| formula | symmetry | case | functional | remark | result |
|---|---|---|---|---|---|
| half-Heusler yttrium palladium bismuthide | - | - | HSE06 + spin-orbit coupling | - | intrinsic S at room temperature (DOS scattering model) 219 μV/K; intrinsic S at T = 600 K (DOS scattering model) 138 μV/K; intrinsic S at T = 900 K (DOS scattering model) 109 μV/K |
| double perovskite UZnSr<sub>2</sub>O<sub>6</sub> | - | absolute temperature 300 K | r2SCAN meta-GGA | - | phonon thermal conductivity (κ<sub>ph</sub>) 2.6 W/mK; monoisotopic lattice thermal conductivity 2.6 W/mK; lattice thermal conductivity at a grain size of 100 nm 2.2 W/mK; phonon thermal diffusivity 1.0 mm²/s; volumetric specific heat at constant volume 2.53 MJ/(m³ K); C<sub>v</sub>-weighted anharmonic phonon linewidth as % of frequency 4.4 |
| AgBi2VO6 | R3 | - | r2SCAN meta-GGA | has imaginary modes | most imaginary phonon frequency -42 1/cm; phonon cut-off frequency ν<sub>max</sub> 741 1/cm; highest zone-centre LO frequency 740 1/cm |
| CsDyCdTe3 | Cmcm | - | r²SCAN+rVV10 and r²SCAN | - | dimensionless Fröhlich coupling strength for electrons 1.79; polaron binding energy E<sub>pol</sub> (electron) 29 meV; electron polaron mass 0.75 m₀; hole Fröhlich coupling constant 1.67; h⁺ polaron binding energy 27 meV; hole effective mass including the polaron correction 0.61 m₀ |
| HfBa<sub>2</sub>Te<sub>2</sub>S<sub>2</sub> | I4/mmm, #139 | positive charge carriers (holes) | r²SCAN + spin-orbit coupling | The undoped crystal's own electrons and holes change the coefficient by 10 μV/K or more up to 10¹⁸ per cm³ at 300 K, up to 10¹⁹ at 600 K and up to 10²⁰ at 900 K, and the second set's often at heavier doping and lower temperature too. Those values, of which some even have their sign reversed, hang on the gap, and on giving electrons and holes the same relaxation time. r2SCAN usually makes a gap too narrow. HSE06 gives these bands a gap of 0.56 eV | thermoelectric power (TEP) at 600 K with doping of 1e+18 per cubic centimetre -27 μV/K; thermoelectric power (TEP) at 600 K with doping of 1e+19 per cubic centimetre 230 μV/K; thermoelectric power (TEP) at 600 K with doping of 1e+20 per cubic centimetre 151 μV/K; thermoelectric power (TEP) at 600 K with doping of 1e+21 per cubic centimetre 64 μV/K |
| chalcopyrite ZnSnP2 | I-42d | electrons | r²SCAN + spin-orbit coupling | - | thermoelectric power (TEP) at 900 K with doping of 1e+18 per cubic centimetre -604 μV/K; thermoelectric power (TEP) at 900 K with doping of 1e+19 per cubic centimetre -417 μV/K; thermoelectric power (TEP) at 900 K with doping of 1e+20 per cubic centimetre -265 μV/K; thermoelectric power (TEP) at 900 K with doping of 1e+21 per cubic centimetre -135 μV/K |
| TaCa<sub>5</sub>N<sub>5</sub> | Pbcm, #57 | - | r2SCAN meta-GGA | without LO-TO splitting | ω<sub>max</sub>(Γ) 829 1/cm |
| PrNaO<sub>2</sub> | I4<sub>1</sub>/amd, #141 | absolute temperature 600 K | r2SCAN meta-GGA | - | frequency at 50% cumulative lattice thermal conductivity for 100 nm grains 77 1/cm; frequency at 90% cumulative lattice thermal conductivity for 100 nm grains 293 1/cm |
| β′-As2Te3 | P21/m | - | HSE06 hybrid DFT | - | ratio of electrical conductivity to relaxation time along the highest-conductivity axis at room temperature without doping 2.7e-05 ×10¹⁸ per Ω m s; ratio of electrical conductivity to relaxation time along the highest-conductivity axis at 600 K without doping 0.038 ×10¹⁸ per Ω m s; ratio of electrical conductivity to relaxation time along the highest-conductivity axis at 900 K without doping 0.56 ×10¹⁸ per Ω m s; undoped electrical conductivity normalised by relaxation time τ (second principal axis, 300 K) 2.5e-05 ×10¹⁸ per Ω m s; undoped electrical conductivity normalised by relaxation time τ (second principal axis, 600 K) 0.032 ×10¹⁸ per Ω m s; undoped electrical conductivity normalised by relaxation time τ (second principal axis, 900 K) 0.45 ×10¹⁸ per Ω m s |
| ordered Hg<sub>0.5</sub>Cd<sub>0.5</sub>S<sub>2</sub>C<sub>2</sub>N<sub>2</sub> | I-4, #82 | - | r2SCAN meta-GGA | - | u<sub>rms</sub>,∥c(Hg, 298 K) 0.225 Å; rms displacement of Hg perpendicular to c at 298 K 0.183 Å; u<sub>rms</sub>,∥c(Cd, 298 K) 0.242 Å; rms displacement of Cd perpendicular to c at 298 K 0.185 Å; u<sub>rms</sub>,∥c(C, 298 K) 0.215 Å; rms displacement of C perpendicular to c at 298 K 0.186 Å |
| Ba6Sc2W3O18 | R-3m | holes | r²SCAN + spin-orbit coupling | - | thermoelectric power (TEP) at 600 K with doping of 1e+18 per cubic centimetre 838 μV/K; thermoelectric power (TEP) at 600 K with doping of 1e+19 per cubic centimetre 640 μV/K; thermoelectric power (TEP) at 600 K with doping of 1e+20 per cubic centimetre 441 μV/K; thermoelectric power (TEP) at 600 K with doping of 1e+21 per cubic centimetre 243 μV/K |
| V5O12 | C2 | - | r²SCAN+U | - | V phonon band center 366 1/cm; O phonon band center 429 1/cm |
| SnGa<sub>2</sub>Se<sub>4</sub> | Cccm, #66 | positive charge carriers (holes) | HSE06 + spin-orbit coupling | - | thermoelectric power (TEP) at room temperature with doping of 1e+18 per cubic centimetre 444 μV/K; thermoelectric power (TEP) at room temperature with doping of 1e+19 per cubic centimetre 251 μV/K; thermoelectric power (TEP) at room temperature with doping of 1e+20 per cubic centimetre 100 μV/K; thermoelectric power (TEP) at room temperature with doping of 1e+21 per cubic centimetre 32 μV/K |
| Ag<sub>2</sub>BaSiSe<sub>3</sub>S | P1, #1 | - | r²SCAN+rVV10 | - | phonon cut-off frequency ν<sub>max</sub> 517 1/cm; highest zone-centre LO frequency 517 1/cm; arithmetic mean of the phonon frequencies 156 1/cm; Debye temperature from the first moment of the phonon density of states 300 K; largest phonon band gap 125 1/cm; ZPE 29.0 meV per atom |
| EuI2 | Pbca | at 300 K | r²SCAN+rVV10 | - | intragranular κ<sub>lat</sub> along the a axis (grain size 100 nm) 0.59 W/mK; lattice contribution to the thermal conductivity along b within one grain of size 100 nm 0.40 W/mK; κ<sub>L</sub> along c in a single 100 nm grain 0.69 W/mK |
| iridium(IV) sulfide (IrS<sub>2</sub>) | Pnma, #62 | - | r2SCAN meta-GGA | - | shortest Ir–S distance 2.29 Å |
| BeHg<sub>3</sub>S<sub>4</sub> | I-42m, #121 | - | r2SCAN meta-GGA | - | Be rms displacement ⟨u²⟩^(1/2) per Cartesian component at 0 K 7.1 pm; Be rms displacement ⟨u²⟩^(1/2) per Cartesian component at room temperature 11.0 pm; S rms displacement ⟨u²⟩^(1/2) per Cartesian component at 0 K 5.2 pm; S rms displacement ⟨u²⟩^(1/2) per Cartesian component at room temperature 11.5 pm; Hg rms displacement ⟨u²⟩^(1/2) per Cartesian component at 0 K 4.7 pm; Hg rms displacement ⟨u²⟩^(1/2) per Cartesian component at room temperature 17.2 pm |
| HgAg<sub>2</sub>GeSeS<sub>3</sub> | Cm, #8 | - | r2SCAN meta-GGA | - | elastic stiffness constant C<sub>46</sub> 0.4 GPa |
| MgZnO2 | I-42d | electrons | HSE06 + spin-orbit coupling | - | thermoelectric power (TEP) at 600 K with doping of 1e+18 per cubic centimetre -438 μV/K; thermoelectric power (TEP) at 600 K with doping of 1e+19 per cubic centimetre -245 μV/K; thermoelectric power (TEP) at 600 K with doping of 1e+20 per cubic centimetre -88 μV/K |
| Bi<sub>2</sub>Ni<sub>4</sub>Ti<sub>3</sub>Sb<sub>2</sub> | I-42m, #121 | absolute temperature 300 K | r2SCAN meta-GGA | - | intragranular κ<sub>lat</sub> along the a axis (grain size 100 nm) 4.1 W/mK; lattice contribution to the thermal conductivity along b within one grain of size 100 nm 4.1 W/mK; κ<sub>L</sub> along c in a single 100 nm grain 3.5 W/mK |
| Bi<sub>2</sub>PrO<sub>4</sub>Br | P4/mmm, #123 | - | r²SCAN + spin-orbit coupling | - | 900 K intrinsic carrier concentration 1e+16 cm⁻³ |
| La<sub>4</sub>N<sub>2</sub>Te<sub>2</sub>S | C2/m, #12 | - | r²SCAN+rVV10 | - | formation enthalpy -2.04 eV per atom |
| PdZnSr<sub>3</sub>O<sub>6</sub> | R-3c, #167 | - | r2SCAN meta-GGA | - | specific heat c<sub>v</sub> at 298 K 0.430 J/g·K |
| Co<sub>2</sub>GeS<sub>4</sub> | Fd-3m, #227 | absolute temperature 300 K | r2SCAN meta-GGA | - | phonon frequency below which 50% of the heat is carried 71 1/cm; phonon frequency below which 90% of the heat is carried 188 1/cm |